Simulation summary

In experiments on La2Zr2O7 (Fd-3m), the density is 6.05 g/cm³.
Q: What does r2SCAN meta-GGA give for lanthanum zirconate pyrochlore?
A: The density ρ is 6.01 g/cm3, the energy relative to competing phases is -56 meV atom⁻¹ and the cohesive energy of the solid is 7.35 eV atom⁻¹.

Task: estimate the r2SCAN meta-GGA result for orthorhombic Th2Si3 (Imm2).
Answer: density ρ 7.76 g/cm3, energy relative to competing phases 59 meV atom⁻¹, cohesive energy of the solid 5.80 eV atom⁻¹ and DOS at E_F 0.65 per eV per atom

Q: What does r2SCAN meta-GGA give for orthorhombic VAu2 (Immm)?
A: The density ρ is 14.76 g/cm3, the energy relative to competing phases is -36 meV atom⁻¹, the cohesive energy of the solid is 4.01 eV atom⁻¹ and the DOS at E_F is 0.44 per eV per atom.

Task: estimate the r2SCAN meta-GGA result for Ti6Ga2C (Fm-3m).
Answer: density ρ 5.34 g/cm3, energy relative to competing phases 65 meV atom⁻¹, cohesive energy of the solid 5.11 eV atom⁻¹ and DOS at E_F 0.92 per eV per atom

When BiAlO3 (R3c) is measured, the density is 8.201 g/cm³ (perovskite, from unit-cell volume).
Task: estimate the r²SCAN+rVV10 result for rhombohedral perovskite BiAlO3.
Answer: density ρ 8.58 g/cm3, energy relative to competing phases 30 meV atom⁻¹ and cohesive energy of the solid 5.31 eV atom⁻¹

Q: What does r2SCAN meta-GGA give for rhombohedral Ba2CaB6O12 (R-3)?
A: The density ρ is 3.63 g/cm3, the energy relative to competing phases is -4 meV atom⁻¹ and the cohesive energy of the solid is 6.60 eV atom⁻¹.

Task: estimate the r2SCAN meta-GGA result for NbSiO4 (I41/amd).
Answer: density ρ 4.80 g/cm3, energy relative to competing phases 101 meV atom⁻¹ and cohesive energy of the solid 6.55 eV atom⁻¹

Q: What does r²SCAN+rVV10 give for hexagonal SrP (P-62m)?
A: The density ρ is 3.50 g/cm3, the energy relative to competing phases is -19 meV atom⁻¹ and the cohesive energy of the solid is 4.01 eV atom⁻¹.

Task: estimate the r2SCAN meta-GGA result for TiNiPt6 (P4/mmm).
Answer: density ρ 18.05 g/cm3, energy relative to competing phases -3 meV atom⁻¹, cohesive energy of the solid 5.96 eV atom⁻¹ and DOS at E_F 0.95 per eV per atom

Q: What does r2SCAN meta-GGA give for orthorhombic FeAlTiO5 (Cmc21)?
A: The density ρ is 4.07 g/cm3, the energy relative to competing phases is 43 meV atom⁻¹ and the cohesive energy of the solid is 6.16 eV atom⁻¹.

Task: estimate the r²SCAN+rVV10 result for cubic ordered HgSe0.875S0.125 (F-43m).
Answer: density ρ 7.96 g/cm3, energy relative to competing phases 29 meV atom⁻¹, cohesive energy of the solid 1.97 eV atom⁻¹ and DOS at E_F 0.01 per eV per atom

Task: estimate the r2SCAN meta-GGA result for orthorhombic SrSiN2 (Cmce).
Answer: density ρ 4.35 g/cm3, energy relative to competing phases -89 meV atom⁻¹ and cohesive energy of the solid 5.40 eV atom⁻¹